Computed values

We ran DFT-LDA on the (100) surface of tetragonal Cd$_2$SnGeAs$_4$ (I$\bar{4}$2m, tetragonal) (8.8 Å thick layer) and found that its electron affinity is 4.84 eV.
When the (11$\bar{2}$0) surface of hexagonal Hf$_4$GePN$_2$ (P$\bar{6}$m2, hexagonal) (6.6 Å thick layer) is calculated with r²SCAN, the work function is 3.76 eV.
We ran r²SCAN on the (10$\bar{1}$0) surface of hexagonal V$_2$WB$_6$ (P6/mmm, hexagonal) (9.0 Å thick layer) and found that its work function is 5.29 eV.
When the (100) surface of tetragonal MgPdAu$_6$ (I4/mmm, tetragonal) (6.0 Å thick layer) is calculated with r²SCAN, the surface energy is 1.22 J/m2.
When monoclinic MgAl$_2$Se$_2$S$_2$ (C2, monoclinic) is calculated with PET-OMat-S+D3(BJ) (machine-learned potential), the formation energy is -1.10 eV/atom.
We ran HSE06+D3(BJ) on $\mathrm{As_{Te}}$ in monoclinic NbTeBr$_3$ (P2/c, monoclinic) (substituted fraction x = 1/8) and found that its calculated widest gap near the Fermi level is 0.924 eV, its calculated gap between filled and empty levels is 0.924 eV, its net spin moment of the cell is 1 μB and its largest spin moment on one atom is 0.370 μB.
When tetragonal MnNi$_4$Ge$_6$ (I$\bar{4}$2m, tetragonal) is calculated with r²SCAN+rVV10 (remark: doubtful: it includes the strain energy of another functional's geometry), the formation energy is -0.10 eV/atom.
We ran SOGGA on $\mathrm{Ag_{Ni}}$ in CuAu-type NiPt (substituted fraction x = 1/16) (remark: doubtful: it includes the strain energy of another functional's geometry) and found that its substitution energy is 0.88 eV.